{"compound": "Ti4RuAlN2", "space_group": "P-6m2", "system": "(11-20) surface, 7.3 Å film", "method": "r2SCAN+SOC", "average DOS within approximately ±0.2 eV of the Fermi level [states/eV per atom]": 0.656}
{"compound": "BaPt4Si4", "system": "(100) surface slab, ~13 Å thick, indexed on the ordered crystal's axes", "method": "GGA-PBEsol", "average DOS within approximately ±0.2 eV of the Fermi level [states/eV per atom]": 0.368}
{"compound": "Au5In4Ni", "space_group": "C2/m", "system": "(010) surface plane, thickness t = 8.0 Å", "method": "HSE", "average DOS within approximately ±0.2 eV of the Fermi level [states/eV per atom]": 0.303}
{"compound": "AlNSiTi", "space_group": "P63mc", "method": "r²SCAN", "average DOS within approximately ±0.2 eV of the Fermi level [states/eV per atom]": 0.571}
{"compound": "Sn5BiSb4", "space_group": "I4/mmm", "method": "r2SCAN+D3(BJ)", "average DOS within approximately ±0.2 eV of the Fermi level [states/eV per atom]": 0.507}
{"compound": "Co2Ge2Zr", "space_group": "I4/mmm", "system": "(100) surface plane, thickness t = 5.7 Å", "method": "r²SCAN", "average DOS within approximately ±0.2 eV of the Fermi level [states/eV per atom]": 0.939}
{"compound": "Al2PdZr2", "space_group": "P4/mbm", "system": "(100) surface plane, thickness t = 12.9 Å", "method": "HSE12", "average DOS within approximately ±0.2 eV of the Fermi level [states/eV per atom]": 0.204}
{"compound": "BaGeNi", "system": "(001) surface slab, around 8 Å in thickness, indices relative to the ordered structure's axes, outermost Ge exchanged for Ga", "method": "GGA-PBEsol", "average DOS within approximately ±0.2 eV of the Fermi level [states/eV per atom]": 0.945}
{"compound": "CrZn4", "system": "(110) surface slab, slab thickness ca. 13 Å, Miller indices {210} in the underlying cubic lattice, Ag substitution at the outermost Zn positions", "method": "HSE", "average DOS within approximately ±0.2 eV of the Fermi level [states/eV per atom]": 0.253, "spin polarization around the Fermi energy [%]": -19.33}
{"compound": "MoTa3", "space_group": "Pmma", "system": "(001) surface plane, thickness t = 9.2 Å", "method": "HSE", "average DOS within approximately ±0.2 eV of the Fermi level [states/eV per atom]": 0.781}
{"compound": "Pt3Sn", "space_group": "P63/mmc", "system": "(0001) surface plane, thickness t = 4.6 Å", "method": "TASK", "average DOS within approximately ±0.2 eV of the Fermi level [states/eV per atom]": 0.975}
{"compound": "MgSc2Zn", "space_group": "P4/mmm", "system": "(110) surface plane, thickness t = 9.4 Å", "method": "HSE", "average DOS within approximately ±0.2 eV of the Fermi level [states/eV per atom]": 0.886}